{"formula": "LiI", "sg": "Fm-3m", "case": "(110) surface, 6.3 Å film", "xc": "HSE06", "electron affinity (EA) [eV]": 2.02, "measured": "LiI (Fm-3m): electron affinity 1.4 eV"}
{"formula": "Ga4AlAsSb4", "sg": "Cm", "case": "(010) surface, 4.3-Å-thick slab", "xc": "HSE06", "electron affinity (EA) [eV]": 3.61}
{"formula": "sodium silver cadmium selenide NaAgCdSe2", "sg": "P3m1", "case": "(11-20) surface, 8.7-Å-thick slab", "xc": "HSE06", "electron affinity (EA) [eV]": 3.46}
{"formula": "BaIn2Te4", "sg": "P4/nbm", "case": "(100) surface, 12.7 Å film", "xc": "HSE06", "electron affinity (EA) [eV]": 3.99}